## In4GeBi2Te [I-42m]
G₀W₀@r2SCAN results
inelastic mean free path (IMFP) of 5 eV electrons from G₀W₀: 2.3 nm
G0W0 quasiparticle lifetime of holes 2 eV below the Fermi level: 21.6 fs
G0W0 hole inelastic mean free path at 2 eV: 6.4 nm

## Ni3S4 [Fd-3m]
G₀W₀@r2SCAN results
inelastic mean free path (IMFP) of 5 eV electrons from G₀W₀: 2.1 nm
G0W0 quasiparticle lifetime of holes 2 eV below the Fermi level: 4.9 fs
G0W0 hole inelastic mean free path at 2 eV: 0.5 nm

## Ag2Cl3 [R-3c]
G₀W₀@r2SCAN results
inelastic mean free path (IMFP) of 5 eV electrons from G₀W₀: 0.92 nm
G0W0 quasiparticle lifetime of holes 2 eV below the Fermi level: 1.1 fs
G0W0 hole inelastic mean free path at 2 eV: 0.1 nm